Computed values

Compound, Symmetry, Case, Functional, Volume [Å3/atom]
Ti2AgH2, I4/mmm, -, PBEsol, 11
La2YNi2, Cmmm, -, r2SCAN+rVV10, 25
Ba3SrSn2S8, C2, -, HSE06, 30
Cd2Cu2SiGe, P-6m2, -, PBEsol+U, 17
chalcopyrite MgSiN2, -, external pressure of 10 GPa, PBEsol, 10
AlBP2, R3m, external pressure of 3 GPa, optB88-vdW, 16
ordered In0.75Ga0.25As, P-4m2, "(110) biaxial strain, ε = +1.5%", LC-ωPBE, 26
K4Na2AsSb, P-6m2, -, SevenNet-l3i5 (machine-learned potential), 36